crystal; symmetry; functional; theoretical density [g/cm3]; E_hull (compound itself excluded from the hull) [meV atom⁻¹]; E_coh [eV atom⁻¹]; total DOS at the Fermi energy [per eV per atom]
Th2Si3; P6/mmm; r2SCAN; 7.83; 19; 5.84; 0.45
Ag4Cd3Al; P4/mmm; r2SCAN; 9.15; 12; 2.34; 0.24